Calculated properties

DFT-PBEsol predicts that chalcopyrite CdSnAs₂ has a volume of 28 Å³/atom.
rSCAN predicts that WMoSe₆ (P4mm) (remark: doubtful: it includes the strain energy of another functional's geometry) has an energy of formation of 0.1 eV/atom.